Relaxed structures from a DFT study of Si2Cl6 adsorbed on Si-terminated TaSi2(10-12) precovered with 5.2 I per nm²

They can include metastable forms and reference structures, such as a clean host or a free molecule. Learned potentials proposed many of the starting structures, and made any amorphous part.

A slab (Cl6I8Si62Ta27), relaxed in rev-vdW-DF2 with the first 45 atoms held:
103
Lattice="14.3049 0 0 -4.6427 10.6756 0 0 0 27.5" pbc="T T F"
Si 10.787 1.638 6
Si 6.519 2.264 6.038
Si -0.298 5.197 6
Si 9.74 5.822 6.038
Si 2.923 8.755 6
Si -1.344 9.381 6.038
Si 13.721 0.529 6.488
Si 2.636 4.087 6.488
Si 5.857 7.646 6.488
Ta 8.317 0.564 6.88
Si 4.068 1.101 6.86
Ta 11.538 4.123 6.88
Si 7.289 4.66 6.86
Ta 0.454 7.681 6.88
Si 10.509 8.218 6.86
Ta 0.257 3.004 7.31
Ta 3.478 6.563 7.31
Ta 6.698 10.121 7.31
Ta 1.67 0.107 7.74
Ta 4.891 3.665 7.74
Ta 8.112 7.224 7.74
Si 9.069 3.049 7.759
Si -2.015 6.607 7.759
Si 1.205 10.166 7.759
Si 12.182 1.921 8.132
Si 1.098 5.48 8.132
Si 4.319 9.038 8.132
Si 6.761 2.045 8.581
Si 2.493 2.671 8.62
Si 9.981 5.604 8.581
Si 5.714 6.229 8.62
Si -1.103 9.162 8.581
Si 8.935 9.788 8.62
Si 9.695 0.936 9.069
Si -1.389 4.494 9.069
Si 1.831 8.053 9.069
Si 0.042 1.508 9.442
Si 3.263 5.067 9.442
Si 6.483 8.625 9.442
Ta 4.291 0.971 9.461
Ta 7.512 4.53 9.461
Ta 10.733 8.088 9.461
Ta 10.536 3.411 9.891
Ta -0.548 6.97 9.891
Ta 2.672 10.528 9.891
Ta 11.955 0.525 10.279
Si 5.06 3.444 10.317
Ta 0.866 4.075 10.273
Si 8.276 7.003 10.32
Ta 4.093 7.646 10.278
Si -2.806 10.565 10.317
Si 8.183 2.324 10.698
Si 11.4 5.881 10.7
Si 0.321 9.436 10.7
Si 12.779 3.086 11.139
Si 1.692 6.629 11.111
Si 4.918 10.206 11.138
Si 2.661 2.442 11.242
Si 5.881 5.998 11.238
Si 9.101 9.558 11.244
Si 5.693 1.344 11.743
Si 8.91 4.901 11.748
Si -2.186 8.463 11.742
Ta 0.252 1.418 11.977
Ta 3.477 4.97 11.98
Ta 6.693 8.534 11.976
Si 10.422 1.875 12.174
Si -0.654 5.437 12.176
Si 2.577 8.995 12.182
Ta 3.32 0.24 12.418
Ta 6.543 3.796 12.417
Ta 9.758 7.356 12.422
Ta 7.961 0.835 12.823
Ta 11.179 4.389 12.825
Ta 0.076 7.968 12.845
Si 12.197 0.35 12.906
Si 1.095 3.871 12.907
Si 4.361 7.474 12.904
Si 4.193 2.791 13.12
Si 7.399 6.351 13.123
Si -3.68 9.919 13.124
Si 8.853 3.136 13.508
Si 1.941 6.37 13.509
Si -2.234 6.683 13.509
Si 0.996 10.264 13.508
Si 13.053 2.768 13.721
Si 5.233 9.929 13.719
I 3.14 1.512 15.119
I 6.333 5.078 15.124
I 9.569 8.661 15.114
I 6.903 0.523 15.552
I 10.11 4.061 15.55
I -0.981 7.624 15.577
I -0.746 2.208 16.169
I 5.692 9.311 16.163
Cl 2.432 5.09 16.344
Cl 2.25 7.91 18.138
Si 2.253 5.868 18.24
Cl 5.785 6.088 18.848
Cl 4.328 3.085 19.044
Cl 0.511 5.201 19.076
Si 4.103 5.085 19.448
Cl 3.818 5.36 21.455

A slab (Cl6I8Si62Ta27), relaxed in rev-vdW-DF2 with the first 45 atoms held:
103
Lattice="14.3049 0 0 -4.6427 10.6756 0 0 0 27.5" pbc="T T F"
Si 10.787 1.638 6
Si 6.519 2.264 6.038
Si -0.298 5.197 6
Si 9.74 5.822 6.038
Si 2.923 8.755 6
Si -1.344 9.381 6.038
Si 13.721 0.529 6.488
Si 2.636 4.087 6.488
Si 5.857 7.646 6.488
Ta 8.317 0.564 6.88
Si 4.068 1.101 6.86
Ta 11.538 4.123 6.88
Si 7.289 4.66 6.86
Ta 0.454 7.681 6.88
Si 10.509 8.218 6.86
Ta 0.257 3.004 7.31
Ta 3.478 6.563 7.31
Ta 6.698 10.121 7.31
Ta 1.67 0.107 7.74
Ta 4.891 3.665 7.74
Ta 8.112 7.224 7.74
Si 9.069 3.049 7.759
Si -2.015 6.607 7.759
Si 1.205 10.166 7.759
Si 12.182 1.921 8.132
Si 1.098 5.48 8.132
Si 4.319 9.038 8.132
Si 6.761 2.045 8.581
Si 2.493 2.671 8.62
Si 9.981 5.604 8.581
Si 5.714 6.229 8.62
Si -1.103 9.162 8.581
Si 8.935 9.788 8.62
Si 9.695 0.936 9.069
Si -1.389 4.494 9.069
Si 1.831 8.053 9.069
Si 0.042 1.508 9.442
Si 3.263 5.067 9.442
Si 6.483 8.625 9.442
Ta 4.291 0.971 9.461
Ta 7.512 4.53 9.461
Ta 10.733 8.088 9.461
Ta 10.536 3.411 9.891
Ta -0.548 6.97 9.891
Ta 2.672 10.528 9.891
Ta 11.955 0.526 10.28
Si 5.06 3.444 10.317
Ta 0.866 4.075 10.273
Si 8.276 7.003 10.32
Ta 4.093 7.646 10.278
Si -2.806 10.565 10.317
Si 8.183 2.324 10.698
Si 11.4 5.881 10.7
Si 0.321 9.436 10.7
Si 12.779 3.086 11.139
Si 1.691 6.629 11.111
Si 4.918 10.206 11.138
Si 2.661 2.442 11.242
Si 5.881 5.998 11.239
Si 9.101 9.558 11.244
Si 5.692 1.344 11.743
Si 8.909 4.902 11.749
Si -2.186 8.463 11.742
Ta 0.251 1.418 11.977
Ta 3.477 4.97 11.98
Ta 6.693 8.534 11.976
Si 10.422 1.875 12.173
Si -0.654 5.437 12.177
Si 2.576 8.996 12.183
Ta 3.32 0.24 12.418
Ta 6.542 3.796 12.417
Ta 9.758 7.356 12.422
Ta 7.96 0.835 12.822
Ta 11.179 4.389 12.825
Ta 0.076 7.968 12.845
Si 12.197 0.351 12.906
Si 1.095 3.871 12.907
Si 4.362 7.475 12.905
Si 4.193 2.791 13.12
Si 7.398 6.352 13.124
Si -3.68 9.918 13.124
Si 8.853 3.136 13.509
Si 1.944 6.374 13.509
Si -2.234 6.683 13.509
Si 0.996 10.265 13.509
Si 13.055 2.771 13.722
Si 5.236 9.933 13.718
I 3.139 1.513 15.118
I 6.334 5.077 15.126
I 9.569 8.66 15.114
I 6.902 0.522 15.553
I 10.11 4.059 15.55
I -0.98 7.623 15.577
I -0.745 2.21 16.17
I 5.691 9.319 16.162
Cl 2.414 5.104 16.341
Cl 2.214 7.89 18.186
Si 2.29 5.848 18.256
Cl 4.564 3.162 18.845
Cl 5.813 6.262 18.835
Cl 0.605 5.112 19.149
Si 4.211 5.112 19.383
Cl 3.938 5.234 21.407

A slab (Cl6I8Si62Ta27), relaxed in rev-vdW-DF2 with the first 45 atoms held:
103
Lattice="14.3049 0 0 -4.6427 10.6756 0 0 0 27.5" pbc="T T F"
Si 10.787 1.638 6
Si 6.519 2.264 6.038
Si -0.298 5.197 6
Si 9.74 5.822 6.038
Si 2.923 8.755 6
Si -1.344 9.381 6.038
Si 13.721 0.529 6.488
Si 2.636 4.087 6.488
Si 5.857 7.646 6.488
Ta 8.317 0.564 6.88
Si 4.068 1.101 6.86
Ta 11.538 4.123 6.88
Si 7.289 4.66 6.86
Ta 0.454 7.681 6.88
Si 10.509 8.218 6.86
Ta 0.257 3.004 7.31
Ta 3.478 6.563 7.31
Ta 6.698 10.121 7.31
Ta 1.67 0.107 7.74
Ta 4.891 3.665 7.74
Ta 8.112 7.224 7.74
Si 9.069 3.049 7.759
Si -2.015 6.607 7.759
Si 1.205 10.166 7.759
Si 12.182 1.921 8.132
Si 1.098 5.48 8.132
Si 4.319 9.038 8.132
Si 6.761 2.045 8.581
Si 2.493 2.671 8.62
Si 9.981 5.604 8.581
Si 5.714 6.229 8.62
Si -1.103 9.162 8.581
Si 8.935 9.788 8.62
Si 9.695 0.936 9.069
Si -1.389 4.494 9.069
Si 1.831 8.053 9.069
Si 0.042 1.508 9.442
Si 3.263 5.067 9.442
Si 6.483 8.625 9.442
Ta 4.291 0.971 9.461
Ta 7.512 4.53 9.461
Ta 10.733 8.088 9.461
Ta 10.536 3.411 9.891
Ta -0.548 6.97 9.891
Ta 2.672 10.528 9.891
Ta 11.95 0.516 10.273
Si 5.055 3.445 10.32
Ta 0.873 4.088 10.277
Si 8.278 7.006 10.317
Ta 4.091 7.643 10.28
Si -2.803 10.562 10.317
Si 8.179 2.323 10.7
Si 11.406 5.877 10.699
Si 0.319 9.441 10.699
Si 12.776 3.07 11.113
Si 1.697 6.648 11.138
Si 4.915 10.203 11.14
Si 2.66 2.44 11.24
Si 5.88 5.999 11.243
Si 9.103 9.559 11.242
Si 5.688 1.343 11.75
Si 8.898 4.904 11.742
Si -2.171 8.462 11.743
Ta 0.257 1.411 11.981
Ta 3.472 4.976 11.975
Ta 6.693 8.536 11.977
Si 10.431 1.878 12.177
Si -0.645 5.437 12.181
Si 2.558 8.993 12.175
Ta 3.321 0.239 12.419
Ta 6.537 3.799 12.422
Ta 9.762 7.356 12.415
Ta 7.957 0.831 12.826
Ta 11.159 4.41 12.844
Ta 0.097 7.951 12.824
Si 12.18 0.311 12.907
Si 1.141 3.918 12.904
Si 4.333 7.468 12.906
Si 4.178 2.795 13.126
Si 7.405 6.36 13.123
Si -3.671 9.907 13.12
Si 13.029 2.814 13.51
Si 8.851 3.125 13.509
Si -2.225 6.705 13.507
Si 0.987 10.253 13.51
Si 2.016 6.374 13.719
Si 5.188 9.886 13.722
I 3.105 1.536 15.129
I 6.351 5.104 15.114
I 9.584 8.622 15.112
I 6.888 0.504 15.55
I 10.105 4.07 15.577
I -0.96 7.623 15.554
I 2.48 5.764 16.163
I 5.692 9.324 16.17
Cl 13.433 1.523 16.387
Si 13.486 1.783 18.426
Cl -2.602 10.314 18.431
Cl 0.263 3.463 18.858
Cl 8.716 8.919 18.986
Cl 11.578 1.969 19.139
Si -4.426 10.568 19.339
Cl 0.479 0.134 21.354

A slab (Cl6I8Si62Ta27), relaxed in rev-vdW-DF2 with the first 45 atoms held:
103
Lattice="14.3049 0 0 -4.6427 10.6756 0 0 0 27.5" pbc="T T F"
Si 10.787 1.638 6
Si 6.519 2.264 6.038
Si -0.298 5.197 6
Si 9.74 5.822 6.038
Si 2.923 8.755 6
Si -1.344 9.381 6.038
Si 13.721 0.529 6.488
Si 2.636 4.087 6.488
Si 5.857 7.646 6.488
Ta 8.317 0.564 6.88
Si 4.068 1.101 6.86
Ta 11.538 4.123 6.88
Si 7.289 4.66 6.86
Ta 0.454 7.681 6.88
Si 10.509 8.218 6.86
Ta 0.257 3.004 7.31
Ta 3.478 6.563 7.31
Ta 6.698 10.121 7.31
Ta 1.67 0.107 7.74
Ta 4.891 3.665 7.74
Ta 8.112 7.224 7.74
Si 9.069 3.049 7.759
Si -2.015 6.607 7.759
Si 1.205 10.166 7.759
Si 12.182 1.921 8.132
Si 1.098 5.48 8.132
Si 4.319 9.038 8.132
Si 6.761 2.045 8.581
Si 2.493 2.671 8.62
Si 9.981 5.604 8.581
Si 5.714 6.229 8.62
Si -1.103 9.162 8.581
Si 8.935 9.788 8.62
Si 9.695 0.936 9.069
Si -1.389 4.494 9.069
Si 1.831 8.053 9.069
Si 0.042 1.508 9.442
Si 3.263 5.067 9.442
Si 6.483 8.625 9.442
Ta 4.291 0.971 9.461
Ta 7.512 4.53 9.461
Ta 10.733 8.088 9.461
Ta 10.536 3.411 9.891
Ta -0.548 6.97 9.891
Ta 2.672 10.528 9.891
Ta 11.95 0.516 10.273
Si 5.055 3.445 10.32
Ta 0.873 4.088 10.277
Si 8.278 7.006 10.317
Ta 4.091 7.643 10.28
Si -2.803 10.562 10.317
Si 8.179 2.323 10.7
Si 11.406 5.877 10.699
Si 0.319 9.441 10.699
Si 12.776 3.07 11.113
Si 1.697 6.648 11.138
Si 4.915 10.204 11.14
Si 2.66 2.44 11.24
Si 5.88 6 11.243
Si 9.103 9.559 11.242
Si 5.688 1.343 11.749
Si 8.898 4.905 11.742
Si -2.171 8.462 11.744
Ta 0.257 1.411 11.981
Ta 3.472 4.976 11.975
Ta 6.693 8.536 11.977
Si 10.431 1.879 12.177
Si -0.645 5.437 12.181
Si 2.558 8.993 12.175
Ta 3.321 0.239 12.419
Ta 6.537 3.799 12.422
Ta 9.762 7.356 12.416
Ta 7.957 0.831 12.826
Ta 11.159 4.41 12.844
Ta 0.097 7.951 12.824
Si 12.18 0.311 12.907
Si 1.141 3.918 12.904
Si 4.333 7.468 12.906
Si 4.178 2.795 13.125
Si 7.405 6.361 13.123
Si -3.671 9.907 13.12
Si 13.029 2.815 13.51
Si 8.851 3.126 13.509
Si -2.225 6.705 13.507
Si 0.987 10.253 13.51
Si 2.016 6.374 13.719
Si 5.188 9.886 13.722
I 3.105 1.536 15.129
I 6.351 5.104 15.114
I 9.584 8.623 15.113
I 6.887 0.504 15.55
I 10.105 4.071 15.577
I -0.961 7.624 15.555
I 2.48 5.764 16.163
I 5.692 9.324 16.17
Cl 13.429 1.527 16.386
Si 13.465 1.801 18.423
Cl -2.604 10.357 18.453
Cl 0.22 3.495 18.853
Cl 8.723 8.939 18.995
Cl 11.551 1.969 19.123
Si -4.435 10.599 19.35
Cl 0.457 0.171 21.366

A slab (Cl6I8Si62Ta27), relaxed in rev-vdW-DF2 with the first 45 atoms held:
103
Lattice="14.3049 0 0 -4.6427 10.6756 0 0 0 27.5" pbc="T T F"
Si 10.787 1.638 6
Si 6.519 2.264 6.038
Si -0.298 5.197 6
Si 9.74 5.822 6.038
Si 2.923 8.755 6
Si -1.344 9.381 6.038
Si 13.721 0.529 6.488
Si 2.636 4.087 6.488
Si 5.857 7.646 6.488
Ta 8.317 0.564 6.88
Si 4.068 1.101 6.86
Ta 11.538 4.123 6.88
Si 7.289 4.66 6.86
Ta 0.454 7.681 6.88
Si 10.509 8.218 6.86
Ta 0.257 3.004 7.31
Ta 3.478 6.563 7.31
Ta 6.698 10.121 7.31
Ta 1.67 0.107 7.74
Ta 4.891 3.665 7.74
Ta 8.112 7.224 7.74
Si 9.069 3.049 7.759
Si -2.015 6.607 7.759
Si 1.205 10.166 7.759
Si 12.182 1.921 8.132
Si 1.098 5.48 8.132
Si 4.319 9.038 8.132
Si 6.761 2.045 8.581
Si 2.493 2.671 8.62
Si 9.981 5.604 8.581
Si 5.714 6.229 8.62
Si -1.103 9.162 8.581
Si 8.935 9.788 8.62
Si 9.695 0.936 9.069
Si -1.389 4.494 9.069
Si 1.831 8.053 9.069
Si 0.042 1.508 9.442
Si 3.263 5.067 9.442
Si 6.483 8.625 9.442
Ta 4.291 0.971 9.461
Ta 7.512 4.53 9.461
Ta 10.733 8.088 9.461
Ta 10.536 3.411 9.891
Ta -0.548 6.97 9.891
Ta 2.672 10.528 9.891
Ta 11.957 0.529 10.277
Si 5.057 3.447 10.317
Ta 0.87 4.084 10.278
Si 8.281 7.003 10.318
Ta 4.087 7.632 10.273
Si -2.809 10.562 10.32
Si 8.185 2.319 10.699
Si 11.404 5.883 10.698
Si 0.316 9.44 10.701
Si 12.782 3.088 11.137
Si 1.694 6.645 11.139
Si 4.913 10.188 11.115
Si 2.659 2.44 11.242
Si 5.881 6.001 11.243
Si 9.101 9.557 11.239
Si 5.677 1.346 11.742
Si 8.913 4.903 11.743
Si -2.175 8.46 11.749
Ta 0.251 1.417 11.975
Ta 3.471 4.976 11.976
Ta 6.698 8.528 11.982
Si 10.44 1.878 12.183
Si -0.662 5.433 12.174
Si 2.568 8.996 12.178
Ta 3.315 0.239 12.423
Ta 6.54 3.798 12.417
Ta 9.762 7.356 12.419
Ta 7.939 0.852 12.844
Ta 11.181 4.394 12.821
Ta 0.094 7.948 12.826
Si 12.225 0.359 12.904
Si 1.113 3.906 12.902
Si 4.314 7.426 12.908
Si 4.183 2.801 13.124
Si 7.413 6.349 13.121
Si -3.688 9.91 13.126
Si 8.859 3.148 13.507
Si -2.233 6.696 13.509
Si 5.16 9.925 13.512
Si 0.987 10.243 13.509
Si -1.203 2.819 13.717
Si 1.96 6.317 13.72
I 3.127 1.542 15.112
I 6.359 5.071 15.118
I 9.537 8.648 15.132
I 10.125 4.077 15.55
I 6.883 0.518 15.574
I -0.977 7.625 15.55
I -0.74 2.214 16.155
I 2.445 5.702 16.16
Cl 5.484 8.612 16.427
Si 5.116 8.541 18.45
Cl 10.304 1.361 18.555
Cl 3.123 8.807 18.821
Cl 8.319 10.035 18.988
Cl 5.727 6.723 19.171
Si 6.329 10.295 19.402
Cl 6.052 10.356 21.429

A slab (Cl6I8Si62Ta27), relaxed in rev-vdW-DF2 with the first 45 atoms held:
103
Lattice="14.3049 0 0 -4.6427 10.6756 0 0 0 27.5" pbc="T T F"
Si 10.787 1.638 6
Si 6.519 2.264 6.038
Si -0.298 5.197 6
Si 9.74 5.822 6.038
Si 2.923 8.755 6
Si -1.344 9.381 6.038
Si 13.721 0.529 6.488
Si 2.636 4.087 6.488
Si 5.857 7.646 6.488
Ta 8.317 0.564 6.88
Si 4.068 1.101 6.86
Ta 11.538 4.123 6.88
Si 7.289 4.66 6.86
Ta 0.454 7.681 6.88
Si 10.509 8.218 6.86
Ta 0.257 3.004 7.31
Ta 3.478 6.563 7.31
Ta 6.698 10.121 7.31
Ta 1.67 0.107 7.74
Ta 4.891 3.665 7.74
Ta 8.112 7.224 7.74
Si 9.069 3.049 7.759
Si -2.015 6.607 7.759
Si 1.205 10.166 7.759
Si 12.182 1.921 8.132
Si 1.098 5.48 8.132
Si 4.319 9.038 8.132
Si 6.761 2.045 8.581
Si 2.493 2.671 8.62
Si 9.981 5.604 8.581
Si 5.714 6.229 8.62
Si -1.103 9.162 8.581
Si 8.935 9.788 8.62
Si 9.695 0.936 9.069
Si -1.389 4.494 9.069
Si 1.831 8.053 9.069
Si 0.042 1.508 9.442
Si 3.263 5.067 9.442
Si 6.483 8.625 9.442
Ta 4.291 0.971 9.461
Ta 7.512 4.53 9.461
Ta 10.733 8.088 9.461
Ta 10.536 3.411 9.891
Ta -0.548 6.97 9.891
Ta 2.672 10.528 9.891
Ta 11.954 0.525 10.278
Si 5.06 3.446 10.317
Ta 0.865 4.074 10.272
Si 8.274 7.003 10.32
Ta 4.092 7.646 10.278
Si -2.806 10.565 10.317
Si 8.184 2.324 10.697
Si 11.4 5.882 10.699
Si 0.322 9.435 10.7
Si 12.778 3.086 11.139
Si 1.692 6.636 11.132
Si 4.917 10.204 11.138
Si 2.66 2.444 11.242
Si 5.88 5.999 11.24
Si 9.102 9.558 11.242
Si 5.696 1.343 11.74
Si 8.91 4.902 11.748
Si -2.186 8.465 11.743
Ta 0.251 1.421 11.976
Ta 3.479 4.972 11.981
Ta 6.694 8.535 11.974
Si 10.42 1.873 12.174
Si -0.654 5.439 12.175
Si 2.573 8.991 12.186
Ta 3.319 0.243 12.418
Ta 6.543 3.797 12.416
Ta 9.756 7.357 12.42
Ta 7.961 0.834 12.821
Ta 11.178 4.39 12.823
Ta 0.076 7.968 12.846
Si 12.195 0.347 12.904
Si 1.086 3.86 12.909
Si 4.357 7.469 12.903
Si 4.197 2.79 13.113
Si 7.396 6.351 13.125
Si -3.679 9.923 13.123
Si 8.851 3.136 13.508
Si 1.898 6.304 13.538
Si -2.237 6.685 13.508
Si 0.993 10.266 13.508
Si 13.033 2.751 13.72
Si 5.228 9.92 13.719
I 3.136 1.541 15.121
I 6.314 5.076 15.124
I 9.557 8.664 15.094
I 6.902 0.515 15.549
I 10.099 4.071 15.545
I -1.005 7.647 15.57
I -0.762 2.193 16.166
I 5.707 9.336 16.165
Cl 8.303 6.763 18.102
Cl -2.802 10.036 18.215
Cl 11.501 6.138 18.849
Si 9.797 7.099 19.466
Cl 8.423 10.409 19.462
Si 10.195 9.409 19.665
Cl 9.214 6.359 21.283
Cl -3.292 9.791 21.502
